First-principles data

* α-cristobalite SiO2(101) slab bearing 4.9 single silanols (≡Si-OH) per square nanometer of surface, band of the Si-O stretch of OH bonded to Si (mixed with the motion of the slab's own bonds; the higher in wavenumber of 2 such; one mode per cell) at the reacting site after the step O-H* + SiMe2(NMe2)2 → O-SiMe2(NMe2)* + HNMe2, 1.6 nm² cell: rev-vdW-DF2 (remark: not checked against measurements; the product may have lower forms) infrared intensity (per cell, field normal to the surface) 86 km/mol
* amorphous oxide of In and Ga in the atomic ratio 1:2, In atom (bonded to 5 O; 2.86 Å from the defect) at interstitial H (charge +1; as a hydroxyl; nearest metals Ga at 2.5 Å, In at 2.6 Å, In at 2.6 Å, In at 2.9 Å and In at 2.9 Å): HSE06 on r2SCAN geometries (remark: such values missed their lab check, which had only other elements; a learned potential made the glass; includes a lasting rearrangement of the glass; the sign means little, as η is near 1) quadrupole coupling C_Q of ¹¹⁵In -194 MHz